Simulation summary

Crystal, Space group, Case, Method, Remark, Result, lab value
LiTcF6, Fm-3m, -, rVV10, -, average volume per atom 14.5 Å^3/atom, -
Hf3ZrSn2C2, P3m1, -, DFT (PBEsol), without LO-TO splitting, ω_max(Γ) 594 1/cm, -
BaPtCu, P-6m2, on the lattice of BaPtZn, BLYP, -, density of states within about 0.2 eV of the Fermi energy 0.370 states/eV per atom; avg. Fermi velocity v_F 6.478 10⁵ m/s, -
ZrNb2Pt, P42/mmc, -, DFT-LDA, -, density of states within about 0.2 eV of the Fermi energy 0.742 states/eV per atom, -
Pb2AlTaO6, Fm-3m, -, DFT (PBEsol), -, compression modulus 189 GPa, -
Zn3In2Se6, R3, -, PBEsol+D3, -, electron effective mass m* 0.09 m0, -
AlBAs2, P-4m2, uniaxial strain ε = -0.8% along [001], MS2, -, computed E_g^dir 1.080 eV, -
V6RhPd, Pm-3, -, HSE06 hybrid DFT, -, average volume per atom 13.3 Å^3/atom, -
Cs2TeN2, R-3m, -, BEEF-vdW, without LO-TO splitting, ω_max(Γ) 2279 1/cm, -
ZrNbTiN3, P-3m1, -, DFT (PBEsol), -, lowest optical-branch frequency at the BZ center (negative for an imaginary mode) 82.67 1/cm, -
Mg2CdZnSe4, P-42m, on the lattice of Mg2CdZnS4, DSH, -, computed bandgap energy 3.87 eV, -
trigermanium tetranitride, P31c, -, r2SCAN meta-GGA, -, ε_s 9.2, Ge3N4 (phase not stated): static permittivity 6.5 (film)